Simulation summary

Q: What does r²SCAN+rVV10 shifted to the HSE06 gap give for CuMgInTe₃ (space group Cm)?
A: The refractive index extrapolated to infinite wavelength is 2.80, the high-frequency dielectric constant ε∞ is 7.87, the n(589 nm) is 3.24, the birefringence Δn at long wavelengths is 0.078, the birefringence value (Δn) at λ = 589 nm is 0.481 and the photon energy at which the direct absorption coefficient reaches 1 μm⁻¹ is 1.54 eV.

Q: What does r²SCAN+rVV10 shifted to the HSE06 gap give for CsAuUTe₃ (space group Cmcm)?
A: The refractive index extrapolated to infinite wavelength is 2.80, the high-frequency dielectric constant ε∞ is 7.82, the n(589 nm) is 3.31, the birefringence Δn at long wavelengths is 0.416, the birefringence value (Δn) at λ = 589 nm is 0.703 and the photon energy at which the direct absorption coefficient reaches 1 μm⁻¹ is 1.68 eV.

Q: What does r²SCAN shifted to the HSE06 gap+SOC give for Li₂UMo₂O₁₀ (space group P1̄)?
A: The refractive index extrapolated to infinite wavelength is 1.88, the high-frequency dielectric constant ε∞ is 3.53, the n(589 nm) is 1.92, the birefringence Δn at long wavelengths is 0.062, the birefringence value (Δn) at λ = 589 nm is 0.066 and the constringence is 31.

Task: estimate the r²SCAN shifted to the HSE06 gap result for NaErP₂S₆ (space group P1̄).
Answer: refractive index extrapolated to infinite wavelength 2.29, high-frequency dielectric constant ε∞ 5.26, n(589 nm) 2.39, birefringence Δn at long wavelengths 0.209, birefringence value (Δn) at λ = 589 nm 0.233 and constringence 18

Task: estimate the r²SCAN+U+rVV10 shifted to the HSE06 gap result for Cs2SrCrI6 (space group C2/m).
Answer: refractive index extrapolated to infinite wavelength 1.86, high-frequency dielectric constant ε∞ 3.47, n(589 nm) 1.92, birefringence Δn at long wavelengths 0.051, birefringence value (Δn) at λ = 589 nm 0.073 and photon energy at which the direct absorption coefficient reaches 1 μm⁻¹ 2.57 eV

Q: What does r²SCAN shifted to the HSE06 gap give for BaTa₂O₆ (space group P3̄1m)?
A: The refractive index extrapolated to infinite wavelength is 1.92, the high-frequency dielectric constant ε∞ is 3.67, the n(589 nm) is 1.95, the birefringence Δn at long wavelengths is 0.061, the birefringence value (Δn) at λ = 589 nm is 0.066 and the constringence is 40.

Task: estimate the r²SCAN+U shifted to the HSE06 gap result for CaV₂O₄ (space group C222₁).
Answer: refractive index extrapolated to infinite wavelength 2.24, high-frequency dielectric constant ε∞ 5.01, n(589 nm) 2.39, birefringence Δn at long wavelengths 0.285, birefringence value (Δn) at λ = 589 nm 0.473 and constringence 7.1

Q: What does r²SCAN+U shifted to the HSE06 gap give for Li₁₁Co₂O₈ (space group Pmm2)?
A: The refractive index extrapolated to infinite wavelength is 1.75, the high-frequency dielectric constant ε∞ is 3.07, the n(589 nm) is 1.83, the birefringence Δn at long wavelengths is 0.041, the birefringence value (Δn) at λ = 589 nm is 0.071 and the photon energy at which the direct absorption coefficient reaches 1 μm⁻¹ is 2.19 eV.

Q: What does r²SCAN+rVV10 shifted to the HSE06 gap give for LiTlCl₄ (space group C2/m)?
A: The refractive index extrapolated to infinite wavelength is 1.93, the high-frequency dielectric constant ε∞ is 3.73, the n(589 nm) is 2.00, the birefringence Δn at long wavelengths is 0.130, the birefringence value (Δn) at λ = 589 nm is 0.147 and the constringence is 18.

Task: estimate the r²SCAN+U shifted to the HSE06 gap result for ZnNiO₂ (space group R3̄m).
Answer: refractive index extrapolated to infinite wavelength 2.12, high-frequency dielectric constant ε∞ 4.49, n(589 nm) 2.18, birefringence Δn at long wavelengths 0.012, birefringence value (Δn) at λ = 589 nm 0.015 and constringence 27

Q: What does r²SCAN+rVV10 shifted to the HSE06 gap give for RuXeF₇ (space group P2₁/c)?
A: The refractive index extrapolated to infinite wavelength is 1.73, the high-frequency dielectric constant ε∞ is 2.98, the n(589 nm) is 1.77, the birefringence Δn at long wavelengths is 0.173, the birefringence value (Δn) at λ = 589 nm is 0.188 and the constringence is 24.

Q: What does r²SCAN+rVV10 shifted to the HSE06 gap give for ZnBeTe2 (space group P-4m2)?
A: The refractive index extrapolated to infinite wavelength is 2.68, the high-frequency dielectric constant ε∞ is 7.19, the n(589 nm) is 2.88, the birefringence Δn at long wavelengths is 0.019, the birefringence value (Δn) at λ = 589 nm is 0.017 and the photon energy at which the direct absorption coefficient reaches 1 μm⁻¹ is 3.07 eV.

Q: What does r²SCAN shifted to the HSE06 gap give for RbTl3(SeO4)2 (space group P-3m1)?
A: The refractive index extrapolated to infinite wavelength is 1.87, the high-frequency dielectric constant ε∞ is 3.49, the n(589 nm) is 1.91, the birefringence Δn at long wavelengths is 0.028, the birefringence value (Δn) at λ = 589 nm is 0.032 and the constringence is 29.

Task: estimate the r²SCAN+rVV10 shifted to the HSE06 gap result for RbHf₂Br₉ (space group P2/c).
Answer: refractive index extrapolated to infinite wavelength 1.96, high-frequency dielectric constant ε∞ 3.86, n(589 nm) 2.03, birefringence Δn at long wavelengths 0.012, birefringence value (Δn) at λ = 589 nm 0.014 and constringence 20

Q: What does r²SCAN+U shifted to the HSE06 gap give for K₃UGe₂O₈ (space group P3̄m1)?
A: The refractive index extrapolated to infinite wavelength is 1.79, the high-frequency dielectric constant ε∞ is 3.19, the n(589 nm) is 1.82, the birefringence Δn at long wavelengths is 0.047, the birefringence value (Δn) at λ = 589 nm is 0.051 and the constringence is 28.

Q: What does r²SCAN+rVV10 shifted to the HSE06 gap give for Na₂PaU₂Se₆ (space group C2/m)?
A: The refractive index extrapolated to infinite wavelength is 3.13, the high-frequency dielectric constant ε∞ is 9.82, the n(589 nm) is 2.11, the birefringence Δn at long wavelengths is 1.105, the birefringence value (Δn) at λ = 589 nm is 0.370 and the photon energy at which the direct absorption coefficient reaches 1 μm⁻¹ is 0.85 eV.

Task: estimate the r²SCAN+U shifted to the HSE06 gap result for MnP₂O₇ (space group P1̄).
Answer: refractive index extrapolated to infinite wavelength 1.88, high-frequency dielectric constant ε∞ 3.54, n(589 nm) 1.95, birefringence Δn at long wavelengths 0.079, birefringence value (Δn) at λ = 589 nm 0.098 and constringence 15

Task: estimate the r²SCAN+rVV10 shifted to the HSE06 gap result for CsRb2Sb2Cl9 (space group P-3m1).
Answer: refractive index extrapolated to infinite wavelength 1.99, high-frequency dielectric constant ε∞ 3.97, n(589 nm) 2.13, birefringence Δn at long wavelengths 0.005, birefringence value (Δn) at λ = 589 nm 0.006 and constringence 8.1

Task: estimate the r²SCAN shifted to the HSE06 gap result for Ca₃(BO₃)P (space group P6₃/mmc).
Answer: refractive index extrapolated to infinite wavelength 2.16, high-frequency dielectric constant ε∞ 4.67, n(589 nm) 2.31, birefringence Δn at long wavelengths 0.109, birefringence value (Δn) at λ = 589 nm 0.164 and constringence 9.8

Q: What does r²SCAN+rVV10 shifted to the HSE06 gap give for CsNpBr₆ (space group R3̄m)?
A: The refractive index extrapolated to infinite wavelength is 2.03, the high-frequency dielectric constant ε∞ is 4.12, the n(589 nm) is 2.35, the birefringence Δn at long wavelengths is 0.017, the birefringence value (Δn) at λ = 589 nm is 0.087 and the photon energy at which the direct absorption coefficient reaches 1 μm⁻¹ is 2.03 eV.

Task: estimate the r²SCAN+rVV10 shifted to the HSE06 gap result for LiSr₂LaTe₄ (space group P2/m).
Answer: refractive index extrapolated to infinite wavelength 2.52, high-frequency dielectric constant ε∞ 6.35, n(589 nm) 2.82, birefringence Δn at long wavelengths 0.073, birefringence value (Δn) at λ = 589 nm 0.092 and photon energy at which the direct absorption coefficient reaches 1 μm⁻¹ 2.55 eV

Task: estimate the r²SCAN shifted to the HSE06 gap+SOC result for KBaIrH₆ (space group F4̄3m).
Answer: refractive index extrapolated to infinite wavelength 1.87, high-frequency dielectric constant ε∞ 3.48, n(589 nm) 1.91, constringence 30, photon energy at which the direct absorption coefficient reaches 1 μm⁻¹ 4.77 eV and computed E_onset − Eg 0.75 eV

Task: estimate the r²SCAN shifted to the HSE06 gap result for Li2Sr4Cd3P6 (space group Cmcm).
Answer: refractive index extrapolated to infinite wavelength 2.92, high-frequency dielectric constant ε∞ 8.55, n(589 nm) 3.48, birefringence Δn at long wavelengths 0.162, birefringence value (Δn) at λ = 589 nm 0.540 and photon energy at which the direct absorption coefficient reaches 1 μm⁻¹ 1.70 eV

Q: What does r²SCAN+rVV10 shifted to the HSE06 gap give for C4H12AlN (space group P21/c)?
A: The refractive index extrapolated to infinite wavelength is 1.57, the high-frequency dielectric constant ε∞ is 2.47, the n(589 nm) is 1.59, the birefringence Δn at long wavelengths is 0.003, the birefringence value (Δn) at λ = 589 nm is 0.003 and the constringence is 53.